crystal  symmetry  method  result
KMnOsO6  P312  r²SCAN shifted to the HSE06 gap  refractive index at 589 nm (across c) 2.74; refractive index at 589 nm (along c) 2.22
CuNi2Ge4O12  P-1  r²SCAN+U shifted to the HSE06 gap  refractive index at 589 nm (at 15° from b) 1.70; refractive index at 589 nm (at 42° from a) 1.87; refractive index at 589 nm (at 49° from a) 2.58
BiMnSbO6  P-31c  r²SCAN+U shifted to the HSE06 gap  refractive index at 589 nm (across c) 2.52; refractive index at 589 nm (along c) 2.49
Ca6As2PI3  C2/m  r²SCAN+rVV10 shifted to the HSE06 gap  refractive index at 589 nm (perpendicular to the ab plane) 2.57; refractive index at 589 nm (along b) 2.63; refractive index at 589 nm (along a) 2.63
BaSb2Se4  Cmcm  r²SCAN+rVV10 shifted to the HSE06 gap  refractive index at 589 nm (along a) 4.14; refractive index at 589 nm (along b) 4.53; refractive index at 589 nm (along c) 5.09
RbNa2BiF6  R3  r²SCAN shifted to the HSE06 gap + SOC  refractive index at 589 nm (across c) 1.57; refractive index at 589 nm (along c) 1.54
CsPb2F5  I4/mmm  r²SCAN+rVV10 shifted to the HSE06 gap  refractive index at 589 nm (across c) 1.86; refractive index at 589 nm (along c) 1.80
SrMnF4  Cmcm  r²SCAN+U shifted to the HSE06 gap  refractive index at 589 nm (along a) 1.48; refractive index at 589 nm (along b) 1.47; refractive index at 589 nm (along c) 1.48
KBiCd2F8  Pmmm  r²SCAN shifted to the HSE06 gap  refractive index at 589 nm (along a) 1.64; refractive index at 589 nm (along b) 1.66; refractive index at 589 nm (along c) 1.66
NaLi4TaO5  C2/m  r²SCAN shifted to the HSE06 gap  refractive index at 589 nm (along b) 1.83; refractive index at 589 nm (at 29° from c) 1.84; refractive index at 589 nm (at 48° from a) 1.86
Dy3O4Br  Cmcm  r²SCAN shifted to the HSE06 gap  refractive index at 589 nm (along a) 1.96; refractive index at 589 nm (along b) 1.95; refractive index at 589 nm (along c) 1.96
Cd(SH)I  Pmn2_1  r²SCAN+rVV10 shifted to the HSE06 gap  refractive index at 589 nm (along a) 2.40; refractive index at 589 nm (along b) 2.37; refractive index at 589 nm (along c) 2.46